First-principles data

hybrid DFT (HSE06) predicts that tetragonal Lu2SbO2 (I4/mmm) (remark: doubtful: it includes the strain energy of another functional's geometry) has a formation energy from the elements of -2.79 eV/atom.